bixbyite In2O3 in Ia-3, Au_In (site 1 of 2), 1/16 substitution
functional: PBEsol0
theoretical occupied-unoccupied gap: 2.192 eV
total spin magnetic moment of the cell: 2 μ_B
largest atomic spin magnetic moment: 0.965 μ_B

In2STe2(100) surface in Imm2, 4.4 Å thick film
functional: r²SCAN+D4
EA: 3.9 eV

SrMg2Y(110) surface in P4/mmm, 8.4 Å thick film
functional: PBEsol
vacuum work function: 3.1 eV

ordered K2Mg0.5Cd0.5Sn in P-6m2
functional: r2SCAN
cell parameter a: 5.257 angstrom
c: 12.09 angstrom

Ge10SiC in Cm, V_Ge⁰ (site 8 of 10), relative to the pure elements, supercell of 36 atoms
functional: PBEsol
ΔEf: 1.3 eV

RhNbO4 in P2/c, (010) surface, 11.4 Å film
functional: r²SCAN+D3(BJ)
EA: 5.7 eV

Mg7InCu2Ga2 in I222, pair in the close arrangement
functional: HSE06
remark: doubtful: it includes the strain energy of another functional's geometry
E_int of the pair (< 0 for attraction): 0.155 eV

Cd3ZnTe4 in Pmc21, neutral Cu interstitial, 32-atom cell
functional: LDA
theoretical width of the largest electronic gap close to EF: 0.471 eV
theoretical occupied-unoccupied gap: 0.000 eV

RbLi2SbBr6 in R-3, Pb substituting for Sb, 1 in 4
functional: r2SCAN
cell parameter a: 6.946 angstrom
c: 24.91 angstrom
mean dopant–neighbour distance over the 6 closest atoms: 2.872 angstrom
relative variation of the volume per atom: 0.271 %

NbPd, (101) slab, slab thickness ca. 9 Å, Miller indices {111} in the underlying cubic lattice, Mn substitution at the outermost Nb positions
functional: r2SCAN
vacuum work function: 4.1 eV

N5S5Cl in C2/c, P_N (site 1 of 3), 1/20 substitution
functional: r²SCAN+D3(BJ)
remark: doubtful
ΔE_sub: -0.1 eV

SnGe4SiN8 in F-43m, neutral Sn-on-Ge antisite, 28-atom cell
functional: PBEsol
theoretical width of the largest electronic gap close to EF: 1.750 eV
theoretical occupied-unoccupied gap: 1.750 eV

TiPt3Se8 in P-3m1, Ti_Pt⁰ (site 1 of 2), relative to the pure elements, supercell of 36 atoms
functional: r²SCAN+D3(BJ)
ΔEf: -1.9 eV

Ti4VIr3(100) surface in I4/mmm, 6.5 Å thick film
functional: HSE06
vacuum work function: 4.6 eV

ordered Hf0.5Zr1.5S3(010) surface in C2/m, 21.3 Å thick film
functional: r2SCAN
surface energy σ: 0.7 J/m2

Y4PtAl3 in Pmm2, neutral Al vacancy (site 2 of 3), 32-atom cell
functional: PBEsol
density of states N(E) averaged over approximately EF ± 0.4 eV: 0.920 states/eV per atom

B3Si in Imma, C substituting for B (site 4 of 4), 1 in 24
functional: LDA
remark: doubtful: it includes the strain energy of another functional's geometry
ΔE_sub: 1.8 eV

Al4Hf2ZrC6 in R-3m, Ga substituting for Al (site 1 of 2), 1 in 16
functional: r2SCAN
ΔE_sub: 1.1 eV

Y4AsSe3 in I4/mmm, Zr substituting for Y (next to 2 As and 4 Se), 1 in 16
functional: HSE06
density of states N(E) averaged over approximately EF ± 0.4 eV: 0.361 states/eV per atom

YScCSe(11-20) surface in P63mc, 5.4 Å thick film
functional: HSE06
remark: doubtful: this k-mesh is coarse for a metal
EA: 3.0 eV

Ca2Pt3Zn in R-3m
functional: LDA
density of states N(E) averaged over approximately EF ± 0.4 eV: 0.355 states/eV per atom

Ti3Ta2C4(001) surface in C2/m, 6.5 Å thick film
functional: r²SCAN+SOC
theoretical energy band gap: 0.0 eV

TiWCoPt in Pmmm
functional: HSE12s
density of states N(E) averaged over approximately EF ± 0.4 eV: 0.584 states/eV per atom

NbCr6Sn5Ge in P-6m2
functional: PBEsol
ΔEf: 0.1 eV atom⁻¹

SrLa2Ag in P4mm, (110) surface, 8.0 Å film
functional: r2SCAN
surface energy σ: 0.6 J/m2

CrB-type HfAl in Cmcm
functional: r2SCAN
theoretical energy band gap: 0.0 eV

Ba4Pt4Ga6SnPb in P1
functional: LDA
remark: doubtful: it includes the strain energy of another functional's geometry
E_mix (ref. Ba2Pt2Ga3Sn and Ba2Pt2Ga3Pb, both Cm): 0.023 meV per atom

L21 VCo2Ga(110) surface, 4.0 Å thick film
functional: PBEsol
surface energy σ: 2.2 J/m2

W2MoCo3(110) surface in Pmm2, 6.4 Å thick film
functional: r2SCAN
density of states N(E) averaged over approximately EF ± 0.2 eV: 1.176 states/eV per atom

Ba2EuReO6(110) surface in Fm-3m, 6.0 Å thick film
functional: PBEsol
remark: not the ground state
total magnetic moment per atom: 0.8 Bohr magnetons per atom

ScRuNiZn in F-43m, La_Sc, 1/8 substitution
functional: HSE12s
density of states N(E) averaged over approximately EF ± 0.4 eV: 0.395 states/eV per atom

Ni9Si2Sb in P4/mmm, V_Sb⁰, 48 atoms/cell
functional: PBEsol
density of states N(E) averaged over approximately EF ± 0.4 eV: 0.800 states/eV per atom